Relaxed structures from a DFT study of the aqueous oxidation of the Si-Ge bond of SiF3-Ge(GeH3)3 (a cluster model of SiGe) by peracetic acid; 3 further explicit waters, multistep oxidation

They can include metastable forms and fragments. Learned potentials proposed many of the starting structures.

The reactants' complex (2 C, 3 F, 4 Ge, 19 H, 6 O and 1 Si atoms, singlet), relaxed in B3LYP-D4 in a continuum of water:
35
pbc="F F F"
F 1.322 -2.108 0.893
Si -0.264 -2.1 1.169
F -0.459 -1.211 2.493
F -0.523 -3.599 1.718
Ge -1.639 -1.618 -0.698
Ge -3.009 -3.604 -1.078
Ge -0.139 -1.214 -2.586
Ge -3.012 0.325 -0.157
O 0.287 0.682 0.478
O 0.029 1.568 1.565
C 1.076 1.677 2.409
C 0.704 2.502 3.602
O 2.153 1.147 2.218
O 3.02 1.745 -2.142
O 0.453 2.31 -1.522
O 3.353 0.009 -0.051
H -3.905 -3.37 -2.31
H -3.908 -3.887 0.143
H -2.119 -4.837 -1.337
H -0.13 -2.446 -3.513
H 1.295 -0.944 -2.099
H -0.64 0.007 -3.382
H -4.464 0.055 -0.603
H -3.003 0.597 1.359
H -2.488 1.566 -0.9
H 2.845 0.39 0.698
H 0.522 1.812 4.442
H -0.201 3.095 3.424
H 1.551 3.151 3.864
H 0.323 1.322 -0.315
H 3.64 2.48 -2.025
H 1.388 2.165 -1.828
H -0.108 1.991 -2.246
H 3.203 1.127 -1.388
H 2.849 -0.783 -0.297

The products' complex (2 C, 3 F, 4 Ge, 19 H, 6 O and 1 Si atoms, singlet), relaxed in B3LYP-D4 in a continuum of water:
35
pbc="F F F"
F 1.559 -2.441 1.496
Si 0.005 -1.753 1.435
F 0.191 -1.232 2.976
F -1.599 -1.086 1.467
Ge 2.02 0.094 -0.224
Ge 1.317 1.831 -1.795
Ge 3.399 -1.667 -1.207
Ge 2.862 1.049 1.865
O 0.394 -0.715 0.199
O -1.916 1.506 1.226
C -2.436 2.065 0.151
C -2.632 3.543 0.273
O -2.721 1.428 -0.866
O -0.704 -3.227 1.084
O -1.412 -0.679 -1.596
O -2.411 -2.985 -1.076
H 0.259 2.74 -1.139
H 2.541 2.687 -2.179
H 0.722 1.215 -3.076
H 4.289 -1.086 -2.326
H 2.472 -2.74 -1.814
H 4.306 -2.326 -0.149
H 3.366 -0.048 2.823
H 4.029 2.002 1.539
H 1.742 1.849 2.56
H -1.907 -1.569 -1.452
H -3.133 3.784 1.222
H -1.638 4.021 0.292
H -3.205 3.926 -0.578
H -0.64 -0.676 -0.911
H -0.073 -3.956 0.984
H -2.012 0.086 -1.306
H -1.811 0.518 1.155
H -3.337 -2.974 -0.788
H -1.884 -3.186 -0.264

An intermediate (2 C, 3 F, 4 Ge, 19 H, 6 O and 1 Si atoms, singlet), relaxed in B3LYP-D4 in a continuum of water:
35
pbc="F F F"
F 2.34 0.849 0.976
Si 0.904 1.569 0.587
F 1.716 2.842 -0.169
F 0.437 2.523 1.831
Ge -0.372 1.137 -1.408
Ge -2.479 -0.041 -1.066
Ge 1.057 0.023 -3.044
Ge -0.923 3.323 -2.355
O -0.02 0.166 1.276
O 0.284 -0.119 2.677
C -0.793 0.045 3.475
C -0.426 -0.231 4.905
O -1.887 0.382 3.075
O 0.566 -2.245 0.429
O -0.599 -3.279 -1.611
O 3.01 -1.69 -0.074
H -3.461 0.875 -0.302
H -3.126 -0.392 -2.425
H -2.33 -1.345 -0.258
H 0.348 -0.051 -4.414
H 2.367 0.821 -3.226
H 1.436 -1.413 -2.628
H -1.538 4.25 -1.282
H -1.949 3.185 -3.502
H 0.332 4.021 -2.922
H 3.131 -1.616 -1.035
H -0.427 0.729 5.444
H 0.562 -0.699 4.998
H -1.198 -0.875 5.349
H 0.214 -1.332 0.673
H 0.077 -2.609 -0.396
H -0.275 -2.853 -2.423
H -1.552 -3.088 -1.594
H 1.557 -2.094 0.19
H 3.018 -0.77 0.251

The products' complex (2 C, 3 F, 4 Ge, 19 H, 6 O and 1 Si atoms, singlet), relaxed in B3LYP-D4 in a continuum of water:
35
pbc="F F F"
F -0.025 3.07 2.51
Si 0.166 1.946 1.276
F -0.688 2.89 0.256
F 1.789 2.117 1.355
Ge 1.838 -0.464 -0.378
Ge 0.968 -1.945 -2.117
Ge 2.129 -1.57 1.784
Ge 3.742 0.894 -1.093
O 0.453 0.83 -0.13
O -1.362 0.691 -1.967
C -2.377 0.022 -2.185
C -3.155 0.14 -3.461
O -2.853 -0.863 -1.343
O -0.578 0.726 2.09
O -1.59 1.13 4.554
O -1.636 -1.41 0.849
H 0.722 -1.176 -3.427
H -0.332 -2.629 -1.661
H 2.046 -3.021 -2.357
H 2.378 -0.542 2.902
H 0.903 -2.432 2.135
H 3.365 -2.482 1.653
H 4.596 1.325 0.114
H 3.215 2.145 -1.821
H 4.618 0.073 -2.06
H -0.895 -2.007 0.659
H -2.93 -0.744 -4.081
H -4.235 0.135 -3.256
H -2.866 1.045 -4.008
H -0.309 0.727 -0.784
H -0.92 0.913 3.003
H -1.088 1.777 5.075
H -1.571 0.319 5.087
H -1.227 -0.638 1.319
H -2.292 -0.993 -0.493

An intermediate (2 C, 3 F, 4 Ge, 19 H, 6 O and 1 Si atoms, singlet), relaxed in B3LYP-D4 in a continuum of water:
35
pbc="F F F"
F -1.381 -2.269 -1.776
Si -0.587 -1.544 -0.497
F 0.632 -1.006 -1.603
F -1.651 -2.285 0.601
Ge -1.725 0.595 -0.391
Ge -0.799 2.324 -1.84
Ge -4.028 0.272 -1.149
Ge -1.948 1.482 1.872
O 0.462 -0.983 0.926
O 1.439 -1.983 1.355
C 1.351 -3.058 0.613
C 2.289 -4.157 0.941
O 0.508 -3.102 -0.301
O 2.866 0.485 -1.47
O 1.344 3.445 1.201
O 2.147 1.023 0.906
H -0.933 1.922 -3.328
H 0.701 2.587 -1.58
H -1.532 3.676 -1.668
H -4.742 -0.829 -0.328
H -4.081 -0.161 -2.633
H -4.881 1.558 -1.021
H -0.588 1.699 2.574
H -2.691 2.84 1.894
H -2.758 0.508 2.761
H 1.021 3.797 0.354
H 2.937 -3.89 1.783
H 1.698 -5.055 1.178
H 2.891 -4.372 0.044
H 0.569 3.458 1.787
H 2.522 0.885 -0.048
H 3.657 -0.076 -1.502
H 2.107 -0.117 -1.636
H 1.397 0.354 0.976
H 1.784 1.978 1.002

A reactant or product on its own (3 F, 4 Ge, 9 H, 1 O and 1 Si atoms, singlet), relaxed in B3LYP-D4 in a continuum of water:
18
pbc="F F F"
F -1.604 1.195 -2.843
Si -0.071 0.821 -2.617
F 0.119 -0.602 -3.309
F 0.76 1.851 -3.501
O 0.375 0.862 -1.114
Ge 0.111 -0.034 0.523
Ge 1.082 1.549 2.105
Ge -2.317 -0.316 0.655
Ge 1.347 -2.124 0.231
H 0.33 2.892 2.023
H 0.958 0.978 3.53
H 2.568 1.774 1.769
H -3.01 1.055 0.764
H -2.808 -1.034 -0.618
H -2.664 -1.168 1.89
H 1.295 -2.932 1.541
H 2.815 -1.816 -0.124
H 0.713 -2.95 -0.904
